First-principles data

We ran DFT-PBEsol on a 2D sheet of iron selenide (FeSe) (with the lattice vectors of FeTe) (remark: doubtful) and found that its density of electronic states g(E) within roughly 0.2 eV on either side of the Fermi level is 0.717 states/eV per atom.